SrLaAu2P2 (space group P-3m1), -1.2% uniaxial strain along [11-20]
functional: HSE12s
mean density of states in a window of roughly ±0.2 eV centred on EF: 0.310 states/eV per atom
ΔE vs. the undeformed cell: 1.525 meV per atom
σ (uniaxial, tension positive): -1.727 GPa

ordered Mg0.4Cd0.6Se0.6Te0.4 (space group R3m), -3.6% [0001] uniaxial strain, lateral dimensions fixed
functional: r2SCAN+SOC
calculated bandgap energy: 0.71 eV

NiGeO3 (space group R3c)
functional: DFT (LDA)
remark: not the ground state
effective mass of electrons: 0.30 m_0

GeC (space group R-3m)
functional: DFT-r2SCAN
average volume per atom: 12.3 Å3/atom

arsenopyrite-type IrN2, under uniaxial strain of -1.5% in the [100] direction
functional: DFT-HSE06
cell parameter a: 4.729 Å
lattice parameter b: 4.881 Å
c-axis lattice parameter: 4.846 Å
ρ: 13.71 g/cm³
mean NN distance: 1.611 Å
shortest N–neighbor distance in the first coordination shell: 1.412 Å

Sc6N3S2O (space group C2/m)
functional: r2SCAN+rVV10
formation energy: -2.36 eV per atom

BeZnSi2P4 (space group I-4)
functional: TASK
remark: doubtful
effective mass of electrons: 0.32 m_0

ordered In0.8Al0.2Sb0.6As0.4 (space group Imm2), using the Ga4AlSb3As2 cell parameters
functional: DFT-HSE06
calculated bandgap energy: 1.39 eV

SrCa3S4 (space group P4/mmm)
functional: DFT-r2SCAN
formation energy: -2.44 eV per atom

Ag2CoBr4 (space group I-42m)
functional: BEEF-vdW
average volume per atom: 33.2 Å3/atom

Ca2LaGaN (space group P4/mmm)
functional: PET-MAD-S 1.6 (machine-learned potential)
average volume per atom: 23.7 Å3/atom

Cu2CoCrO4 (space group C2/m)
functional: DFT-PBEsol
average volume per atom: 10.0 Å3/atom